Q: What does r2SCAN give for Ag3NbSe4 [P-43m]?
A: The Raman efficiency of the most intense line above 50 cm⁻¹ is 1542.9 10⁻⁹ per cm and steradian, the differential Raman cross-section per unit volume summed over all non-LO lines above 50 cm⁻¹ is 3563.4 10⁻⁹ per cm and steradian, the area of the dominant Raman line normalised to that of the whole spectrum is 43 % and the maximum phonon frequency ω_max at the Gamma point (no NAC) is 282 cm^-1.

Q: What does r2SCAN+rVV10 give for InAsS₄ [#82]?
A: The Raman efficiency of the most intense line above 50 cm⁻¹ is 2558.0 10⁻⁹ per cm and steradian, the differential Raman cross-section per unit volume summed over all non-LO lines above 50 cm⁻¹ is 9114.7 10⁻⁹ per cm and steradian, the area of the dominant Raman line normalised to that of the whole spectrum is 28 % and the maximum phonon frequency ω_max at the Gamma point (no NAC) is 411 cm^-1.